Simulation summary

| Crystal | Symmetry | Method | Result |
|---|---|---|---|
| MoTa2O6 | P42/mnm | HSE06 hybrid DFT | maximum magnitude of the atomic-sphere moment μ(Mo) 1.26 μ_B |
| Cu14PdSi | Amm2 | r2SCAN meta-GGA | volume per atom 12 Å³/atom |
| Sn2Ti5N3 | R-3m | r2SCAN meta-GGA | intensity reflection coefficient at 450 nm 49 %; intensity reflection coefficient at 550 nm 57 %; intensity reflection coefficient at 633 nm 56 %; intensity reflection coefficient at 650 nm 56 % |
| UCuLiS4 | Imm2 | r2SCAN meta-GGA | volume per atom 21 Å³/atom |
| VMg2AcN4 | Pmn21 | r2SCAN meta-GGA | mean Mg Bader volume 5.5 Å^3; mean Ac Bader volume 23.6 Å^3; mean V Bader volume 7.9 Å^3; mean N Bader volume 18.3 Å^3 |
| NiCoP2S6 | C2 | r2SCAN meta-GGA | mean Ni spin magnetic moment including the spin polarization it induces 1.9 μ_B; mean Co spin magnetic moment including the spin polarization it induces 2.9 μ_B |
| Cs2LiAsS4 | Fddd | r2SCAN+rVV10 | mean Bader effective charge QB of Cs 0.84 e; mean Bader effective charge QB of Li 0.87 e; mean Bader effective charge QB of As 1.20 e; mean Bader effective charge QB of S -0.94 e |
| Y11Rh4In9 | Cmmm | r2SCAN meta-GGA | worst-axis ρ0λ 81.3 ×10⁻¹⁶ Ω m² |